Nb [#229], unsupported 0.7-nm-thick nanosheet with (110) faces, made, 3 atomic layers, with 6.4 H atoms/nm² adsorbed in an ordered layer on the top face | PBEsol on rescaled r²SCAN geometries | DOS at E_F per conductor atom 1.19 states/(eV atom)
Ni3Si [Pm-3m], Sn migration by the interstitial mechanism | RPBE on r²SCAN geometries (remark: not checked against measurements; a lower, disordered structure isn't counted) | 3D migration barrier 1.58 eV | formation energy of the highest transition state for Sn migration, referenced to bulk Sn 6.17 eV